First-principles data

Calculations on the removal of one surface atom as AlCl3(g) on hydroxylated α-Al2O3(0001) with 15.3 bridging OH/nm², after substitution of 15.3 OH/nm² by Cl (1.37 nm² cell) with rev-vdW-DF2//r2SCAN+rVV10 (remark: not checked against measurements; a rebuilt layer, which a real surface needn't reach; an upper bound) yield a removal energy (at the easiest site found, with any ligands taken from the surface) of 0.93 eV.
With ωB97M-V with measured sublimation enthalpies, we obtain for the reaction 2 Al(C2H5)3(g) + 1/2 [NiCl2]2(g) → Ni(s) + 2 Al(C2H5)2Cl(g) + C2H4(g) + C2H6(g) (remark: this method missed its lab check) a reaction enthalpy at 298 K of -2.87 eV.
With ωB97X-D3(BJ), we obtain for the gas-phase reaction NH3 + Si(OH)(OSiH3)3 → H2O + Si(NH2)(OSiH3)3 (second reactant: a molecular model of a lone silanol; surface modeled: silica) a reaction entropy at 298 K and 1 bar of -2.7 J/(mol K) and a zero-point contribution to the reaction enthalpy of -2.7 kJ/mol.
Calculations on the reaction Pt(MeCp)* + H* → Pt* + MeCpH* on Pt(111) (MeCpH: 1-methylcyclopentadiene) with RPBE//rev-vdW-DF2 yield an activation barrier from the separately adsorbed reactants of 1.96 eV.
Calculations on a neutral O atom interacting with a neutral Ag atom in vacuum (lowest electronic state found, spin-unrestricted) with scalar-relativistic r2SCAN yield a net number of unpaired spins (1.1 Å apart) of 1, a net number of unpaired spins (1.2 Å apart) of 1, a net number of unpaired spins (1.3 Å apart) of 1, a net number of unpaired spins (1.4 Å apart) of 1, a net number of unpaired spins (1.5 Å apart) of 1 and a net number of unpaired spins (1.6 Å apart) of 1.
With scalar-relativistic r2SCAN, we obtain for a neutral I atom interacting with a neutral Cs atom in vacuum (lowest electronic state found, spin-unrestricted) a net number of unpaired spins (1 Å apart) of 2, a net number of unpaired spins (1.1 Å apart) of 2, a net number of unpaired spins (1.2 Å apart) of 2, a net number of unpaired spins (1.3 Å apart) of 2, a net number of unpaired spins (1.4 Å apart) of 2 and a net number of unpaired spins (1.5 Å apart) of 2.
With r²SCAN, we obtain for a Ga atom (neighbours O at 1.83, 1.88 and 1.90 Å; H at 1.56 Å; nearest metal Zn at 2.95 Å; 1.56 Å from the defect) at an O vacancy holding two H (charge +2; as one H on metal and a hydroxyl; the missing O was bonded to 2 Ga and 2 Zn; nearest metals Ga at 1.8 Å, Zn at 2.6 Å, Zn at 2.9 Å, Ga at 3.0 Å and Zn at 3.1 Å) in amorphous oxide of Ga and Zn in the atomic ratio 1:1 (remark: such values missed their lab check; a learned potential made the glass) a quadrupole coupling C_Q of ⁷¹Ga of -26.2 MHz and a field-gradient asymmetry η of 0.08.
With transition-state theory on rev-vdW-DF2//r2SCAN+rVV10, we obtain for the reaction WF6 → WF5* + F* at a full inhibitor layer of acetic acid (bound by AcOH + OH* → C2H3O2* + H2O; 3.4 per nm²) on amorphous SiO2 with 4.1 OH/nm² (1.45 nm² cell, gas at 10 Pa) (remark: not checked against measurements; one patch of a glass that a learned potential made; other bonds change too; the product can fall back, so it assumes a further step that takes 1 s; the slab has a lower form; with estimated vibrations) a log10 of the net rate per site in s⁻¹, ignoring competing reactions (250 °C) of -13.5, a log10 of the net rate per site in s⁻¹, ignoring competing reactions (400 °C) of -13.7 and a log10 of the net rate per site in s⁻¹, ignoring competing reactions (550 °C) of -13.8.
Calculations on S at the Σ7 (321)[-111] symmetric tilt grain boundary in fcc Cu (substituting for Cu, 4.18 solute atoms per nm²) with r²SCAN yield a shortest S-Cu distance of 2.31 Å, a Bader charge of the S solute of -0.81 e and an expansion normal to the boundary, relative to the clean one of 0.03 Å.
With HSE06-D3(BJ) on r2SCAN+rVV10 geometries, we obtain for a SnS2 monolayer on a polar CuInP2Se6 monolayer (√3×√3 on 1×1 cells, rotated by 30°, the polar layer strained to fit, the polar layer's dipole towards SnS2, which lies on its side with the Cu) (remark: not checked against measurements) an electrostatic potential step (vacuum above minus below) of 0.264 V.
With PBEsol on rescaled r2SCAN geometries, we obtain for a substrate-free layer, 1.05 nm thick, parallel to the (110) plane of RhAl (No. 221) (5 atomic layers, with 8 O atoms/nm² adsorbed in an ordered layer on the top face) (remark: this method missed its lab check on elements' work functions) a work function (mean of the top and bottom faces) of 5.44 eV.
Calculations on SF6 adsorbed on bare Ir(111) (coverage 0.98 per nm², reacted: split into SF3 (on Ir) and 3 × F (on Ir), 3 S-F bonds opened) with vdW-DF2 (remark: the same calculation in r2SCAN+rVV10 missed its lab check; other products may be lower) yield a reactive adsorption energy from the gas (negative if exothermic) of -2.38 eV.
Calculations on F on O's site in amorphous In-Ga-Zn oxide (In:Ga:Zn = 2:2:1) (at an O site originally bonded to Ga at 1.83 Å, Ga at 1.99 Å, In at 2.14 Å, Fermi level at the conduction band minimum, against ½F2 and ½O2) with HSE (remark: a learned potential made the glass; not checked against measurements; one site in one model) yield a formation energy (charge +1) of -0.97 eV and a formation energy (charge -1) of 0.72 eV.
With transition-state theory on r2SCAN+rVV10, we obtain for tetrakis(tert-butoxo)hafnium adsorbed on a full inhibitor layer of acetylacetone (enol) (bound by Hacac → C5H7O2* + ½ H2; 2.5 per nm²) on clean (0001) surface of ruthenium (1.57 nm² cell) (remark: not checked against measurements; with estimated vibrations) a Arrhenius activation energy of molecular desorption (250 °C) of 1.09 eV, a log10 of the prefactor of molecular desorption in s⁻¹ (250 °C) of 20.8, a log10 of the rate constant of molecular desorption in s⁻¹ (150 °C) of 7.8, a log10 of the rate constant of molecular desorption in s⁻¹ (250 °C) of 10.3 and a log10 of the rate constant of molecular desorption in s⁻¹ (350 °C) of 12.0.
With PBE0-D3(BJ)//ωB97X-D3(BJ), we obtain for the gas-phase dissociative electron attachment e⁻ + CH2=C=O → CHCO⁻ + H (parent molecule: ketene) (remark: not checked against measurements) a thermochemical threshold energy at 0 K of 2.23 eV.
Calculations on CaTiO3 perovskite ((001) film at +3% biaxial strain, space group Pmn21) with r2SCAN+rVV10 (remark: not checked against measurements) yield a strain energy relative to the stress-free cell of 85.4 meV per formula unit and a mean in-plane stress (positive if tensile) of 7.1 GPa.
Calculations on a C atom (bonded to 4 Si of the surface) of reacted CF (split into C (on Si) and F (on Si)) on clean Si-Co-Si trilayer-terminated CoSi2(111) (coverage 0.91 per nm²) with r2SCAN on r2SCAN+rVV10 geometries (remark: other products may be lower) yield a Bader charge of C (ground state) of -2.53 e, a Bader charge of C (with the core hole, counting its charge) of -2.29 e and an adsorbate's gain of Bader electrons with the core hole (which overstates the charge transfer) of 0.75.
Calculations on an In atom (bonded to 6 O at 2.09 to 2.35 Å) in amorphous-phase InGaZnO4 (defect-free, quenched sample 8) with r2SCAN with semicore states (remark: such values missed their lab check, which had only other elements; a learned potential made the glass) yield a quadrupole coupling C_Q of ¹¹⁵In of 162 MHz.
Calculations on N at the Ir(111)/β-Si3N4(0001) coincidence interface (one solute atom per 1.60 nm², matched at 25:3 surface cells, rotated by 30°, Si3N4 strained by 3.2% and 3.2%) with r²SCAN (remark: not checked against measurements; an idealized interface, with no sites tried inside the Si3N4) yield a segregation energy from an interstitial site in bulk Ir (negative if bound) (most stable site) of -2.42 eV.
Calculations on a nearest-neighbor Mg_Hf–H_i pair in monoclinic HfO2 (No. 14) (charge -1, C1 symmetry, local vibrational mode: the highest of 3, mainly a stretch of O-H) with r²SCAN (remark: rough, as the stretch pulls hard on its neighbours) yield a harmonic wavenumber of 3172 cm-1, a harmonic wavenumber (D in place of the defect's H) of 2313 cm-1 and a harmonic wavenumber (¹⁸O in place of ¹⁶O at an O 0.99 Å from the defect's H) of 3161 cm-1.
With r²SCAN, we obtain for gadolinium-doped wurtzite Ga0.75Sc0.25N (4.17% of cation sites) (stress-free, one quasi-random Ga34Sc12Gd2N48 cell) (remark: the same calculation in r2SCAN+rVV10 missed its lab check) an optical permittivity perpendicular to c of 5.78 and an optical permittivity along c of 5.89.
Calculations on an isolated pair of neutral N and Ne atoms (lowest electronic state found, spin-unrestricted) with scalar-relativistic MP2 (remark: unlike r2SCAN's) yield a net number of unpaired spins (0.7 Å apart) of 3.
With ωB97M-V//ωB97X-D3(BJ), we obtain for gaseous VOF (name: fluorooxovanadium) a V 4s share of the extra electron's orbital in the relaxed anion of 57 %, a V 3d share of the extra electron's orbital in the relaxed anion of 24 %, a O 2p share of the extra electron's orbital in the relaxed anion of 6 %, a share of the extra electron's orbital in the relaxed anion that lies outside the free atoms' occupied shells of 12 % and a root-mean-square radius of the extra electron's orbital in the relaxed anion of 1.9 Å.
With PBE0-D3(BJ)//ωB97X-D3(BJ), we obtain for the gas-phase ion-pair formation e⁻ + SiF3(NHtBu) → SiF2(NHtBu)⁺ + F⁻ + e⁻ (remark: not checked against measurements) a thermochemical threshold energy at 0 K of 10.63 eV.